At the DFT (r2SCAN) level, a (001)-oriented surface of NbSn (No. 63) (4.4 Å film) shows a work function of 4.12 eV.

According to DFT (r2SCAN), the (101) surface of Ta2Al (I4/mcm) (9.9 Å film) has a work function of 4.19 eV.

According to HSE12, a (001) film of ZrTiSn (about 8 Å thick (on the ordered crystal's own axes), with Si for the outermost Sn) has a work function of 3.33 eV.

According to hybrid DFT (HSE06), a (110)-oriented surface of Mg3Sc4Cu (No. 123) (6.9 Å film) has a work function of 3.35 eV.